Computed values

CaBa2O3 (P-3m1) was studied in r²SCAN, where its frequency of the strongest IR mode equals 145 1/cm, its intensity of the strongest infrared line equals 2817 km/mol, its sum of IR intensities equals 4493 km/mol and its maximum polar LO phonon wavenumber equals 464 1/cm.
MgY2S4 (Cmc2_1) was studied in r²SCAN, where its frequency of the strongest IR mode equals 210 1/cm, its intensity of the strongest infrared line equals 966 km/mol, its sum of IR intensities equals 4107 km/mol and its maximum polar LO phonon wavenumber equals 369 1/cm.
TlHPO3 (P2_1/c) was studied in r²SCAN, where its frequency of the strongest IR mode equals 2642 1/cm, its intensity of the strongest infrared line equals 2965 km/mol, its sum of IR intensities equals 7662 km/mol and its maximum polar LO phonon wavenumber equals 2760 1/cm.
Within r2SCAN and HSE06, IrSc3O7 (C222_1) is found to have a frequency of the strongest IR mode of 295 1/cm, an intensity of the strongest infrared line of 1420 km/mol, a sum of IR intensities of 13894 km/mol and a maximum polar LO phonon wavenumber of 849 1/cm.
Ba2Cu(BO3)2 (C2/m) was studied in r2SCAN and HSE06, where its frequency of the strongest IR mode equals 1148 1/cm, its intensity of the strongest infrared line equals 3156 km/mol, its sum of IR intensities equals 7838 km/mol and its maximum polar LO phonon wavenumber equals 1382 1/cm.
Y2O3 (R-3c) was studied in r²SCAN, where its frequency of the strongest IR mode equals 288 1/cm, its intensity of the strongest infrared line equals 1876 km/mol, its sum of IR intensities equals 4526 km/mol and its maximum polar LO phonon wavenumber equals 624 1/cm.
Within r²SCAN, Cu2YLaO2Se2 (P4mm) is found to have a frequency of the strongest IR mode of 332 1/cm, an intensity of the strongest infrared line of 2799 km/mol, a sum of IR intensities of 5301 km/mol and a maximum polar LO phonon wavenumber of 559 1/cm.
Within r²SCAN, zinc-blende ZnS (F-43m) is found to have a frequency of the strongest IR mode of 273 1/cm, an intensity of the strongest infrared line of 537 km/mol, a sum of IR intensities of 537 km/mol and a maximum polar LO phonon wavenumber of 342 1/cm. Experimentally, ZnS (F-43m) has a zone-centre LO phonon of 350 cm⁻¹ (sphalerite, 298 K, natural grains in sulfide ore, Raman).
Sr2BiAuO6 (C2/m) was studied in r²SCAN, where its frequency of the strongest IR mode equals 603 1/cm, its intensity of the strongest infrared line equals 1280 km/mol, its sum of IR intensities equals 6168 km/mol and its maximum polar LO phonon wavenumber equals 692 1/cm.
CuSbF7 (Imma) was studied in r2SCAN and HSE06, where its frequency of the strongest IR mode equals 591 1/cm, its intensity of the strongest infrared line equals 483 km/mol, its sum of IR intensities equals 1772 km/mol and its maximum polar LO phonon wavenumber equals 727 1/cm.
Ba3Hf2S7 (I4/mmm) was studied in r2SCAN+rVV10 and r2SCAN, where its frequency of the strongest IR mode equals 356 1/cm, its intensity of the strongest infrared line equals 3120 km/mol, its sum of IR intensities equals 9860 km/mol and its maximum polar LO phonon wavenumber equals 421 1/cm.
MgCa4Te5 (R-3m) was studied in r2SCAN+rVV10 and r2SCAN, where its frequency of the strongest IR mode equals 166 1/cm, its intensity of the strongest infrared line equals 1222 km/mol, its sum of IR intensities equals 3112 km/mol and its maximum polar LO phonon wavenumber equals 246 1/cm.
NbLiCs2S4 (P-1) was studied in r2SCAN+rVV10 and r2SCAN, where its frequency of the strongest IR mode equals 360 1/cm, its intensity of the strongest infrared line equals 570 km/mol, its sum of IR intensities equals 2161 km/mol and its maximum polar LO phonon wavenumber equals 486 1/cm.
Within r²SCAN, OsSbTe (P2_1/c) is found to have a frequency of the strongest IR mode of 190 1/cm, an intensity of the strongest infrared line of 284 km/mol, a sum of IR intensities of 1142 km/mol and a maximum polar LO phonon wavenumber of 249 1/cm.
NaAgN2O4 (Fdd2) was studied in r²SCAN, where its frequency of the strongest IR mode equals 1248 1/cm, its intensity of the strongest infrared line equals 1290 km/mol, its sum of IR intensities equals 2704 km/mol and its maximum polar LO phonon wavenumber equals 1380 1/cm.
Ho2O2Se (P-3m1) was studied in r²SCAN, where its frequency of the strongest IR mode equals 361 1/cm, its intensity of the strongest infrared line equals 1895 km/mol, its sum of IR intensities equals 3406 km/mol and its maximum polar LO phonon wavenumber equals 564 1/cm.
Within r2SCAN and HSE06, InPtF6 (P-1) is found to have a frequency of the strongest IR mode of 527 1/cm, an intensity of the strongest infrared line of 532 km/mol, a sum of IR intensities of 2046 km/mol and a maximum polar LO phonon wavenumber of 620 1/cm.
SrZr3O4F6 (Fm-3m) was studied in r²SCAN, where its frequency of the strongest IR mode equals 386 1/cm, its intensity of the strongest infrared line equals 5653 km/mol, its sum of IR intensities equals 8749 km/mol and its maximum polar LO phonon wavenumber equals 665 1/cm.
Within r²SCAN, SnHfCa2N4 (P2/m) is found to have a frequency of the strongest IR mode of 291 1/cm, an intensity of the strongest infrared line of 4124 km/mol, a sum of IR intensities of 12944 km/mol and a maximum polar LO phonon wavenumber of 619 1/cm.
Rb2N3I (P4/mbm) was studied in r2SCAN+rVV10 and r2SCAN, where its frequency of the strongest IR mode equals 2106 1/cm, its intensity of the strongest infrared line equals 1697 km/mol, its sum of IR intensities equals 1989 km/mol and its maximum polar LO phonon wavenumber equals 2129 1/cm.
VSrOF5 (Pbcm) was studied in r²SCAN, where its frequency of the strongest IR mode equals 556 1/cm, its intensity of the strongest infrared line equals 734 km/mol, its sum of IR intensities equals 2825 km/mol and its maximum polar LO phonon wavenumber equals 1101 1/cm.
TiCu2Cs2Se4 (P4_2/mcm) was studied in r2SCAN+rVV10 and r2SCAN, where its frequency of the strongest IR mode equals 347 1/cm, its intensity of the strongest infrared line equals 432 km/mol, its sum of IR intensities equals 764 km/mol and its maximum polar LO phonon wavenumber equals 358 1/cm.
MgSrBaAs2 (Cmc2_1) was studied in r2SCAN+rVV10 and r2SCAN, where its frequency of the strongest IR mode equals 149 1/cm, its intensity of the strongest infrared line equals 251 km/mol, its sum of IR intensities equals 1413 km/mol and its maximum polar LO phonon wavenumber equals 294 1/cm.
Within r²SCAN, AlHg2AgS4 (I-42m) is found to have a frequency of the strongest IR mode of 423 1/cm, an intensity of the strongest infrared line of 918 km/mol, a sum of IR intensities of 3044 km/mol and a maximum polar LO phonon wavenumber of 446 1/cm.
Within r2SCAN and HSE06, Co2Na7RbO6 (C2/m) is found to have a frequency of the strongest IR mode of 584 1/cm, an intensity of the strongest infrared line of 1253 km/mol, a sum of IR intensities of 5772 km/mol and a maximum polar LO phonon wavenumber of 697 1/cm.
Lu2CuS2O14Te2 (P-1) was studied in r2SCAN and HSE06, where its frequency of the strongest IR mode equals 1163 1/cm, its intensity of the strongest infrared line equals 2464 km/mol, its sum of IR intensities equals 15224 km/mol and its maximum polar LO phonon wavenumber equals 1235 1/cm.
Within r2SCAN+rVV10 and r2SCAN, SnCdAsP (I2_12_12_1) is found to have a frequency of the strongest IR mode of 305 1/cm, an intensity of the strongest infrared line of 224 km/mol, a sum of IR intensities of 1088 km/mol and a maximum polar LO phonon wavenumber of 336 1/cm.
Within r²SCAN, AlZnBS4 (I-4) is found to have a frequency of the strongest IR mode of 649 1/cm, an intensity of the strongest infrared line of 978 km/mol, a sum of IR intensities of 2960 km/mol and a maximum polar LO phonon wavenumber of 681 1/cm.
Hg3(BO3)2 (R-3c) was studied in r2SCAN+rVV10 and r2SCAN, where its frequency of the strongest IR mode equals 1279 1/cm, its intensity of the strongest infrared line equals 3138 km/mol, its sum of IR intensities equals 7583 km/mol and its maximum polar LO phonon wavenumber equals 1359 1/cm.
Within r²SCAN, ReCsO4 (Pnma) is found to have a frequency of the strongest IR mode of 930 1/cm, an intensity of the strongest infrared line of 494 km/mol, a sum of IR intensities of 1643 km/mol and a maximum polar LO phonon wavenumber of 1002 1/cm.
WHoO4Cl (C2/m) was studied in r²SCAN, where its frequency of the strongest IR mode equals 788 1/cm, its intensity of the strongest infrared line equals 1323 km/mol, its sum of IR intensities equals 4828 km/mol and its maximum polar LO phonon wavenumber equals 1009 1/cm.
Within r2SCAN+U and HSE06, ZnMnSn2O6 (R3) is found to have a frequency of the strongest IR mode of 452 1/cm, an intensity of the strongest infrared line of 1987 km/mol, a sum of IR intensities of 6561 km/mol and a maximum polar LO phonon wavenumber of 654 1/cm.